| Formula | Case | Theory | a_iso(¹⁴N) [MHz] | ¹⁴N dipolar HFCC A_dip (A∥ = A_iso + 2A_dip) [MHz] | Quadrupolar coupling constant CQ for nitrogen-14 [MHz] | Atomic spin population (Voronoi partitioning) [electrons] |
|---|---|---|---|---|---|---|
| AlN | hafnium incorporated on the aluminum sublattice neighboring oxygen incorporated on the nitrogen sublattice, charge +1, spin 1/2, about C1 symmetry, nucleus: N with 3 Al at 1.87 to 1.90 Å and 1 Hf at 2.10 Å, 2.1 Å from the atom with the most spin | DD-PBE0 on HSE06 geometries | 13.4 | 1.85 | -0.80 | 0.041 |